orthorhombic ordered ZnS₀.₅Se₀.₅ (space group Pmc2₁, orthorhombic); B1WC; theoretical minimum direct energy gap 2.741 eV
tetragonal Y₃Sc₂InN₆ (space group P4/mmm, tetragonal); r²SCAN+SOC; formation energy -1.63 eV atom⁻¹